Calculated properties

* gamma-TiAl (P4/mmm): linear response in PBEsol electron-phonon coupling λ 0.42